First-principles data

| Compound | System | Theory | Remark | min. Co-Si bond distance [Å] | Maximum Co–Si bond length [Å] | Surface–adsorbate Co–C bond length [Å] |
|---|---|---|---|---|---|---|
| clean CoSi₂(111) with the surface stacking sequence Si/Co/Si | surface Co atom (bonded to 7 Si, and to C of the adsorbate; 0.4 Å below the adsorbate-free surface's top heavy atom) beside reacted CF3COOH (split into OH (on Co and Si) and C2F3O (on Co and Si)), surface concentration Γ = 0.91 nm⁻² | r2SCAN+rVV10 | other products may be lower | 2.20 | 2.45 | 1.83 |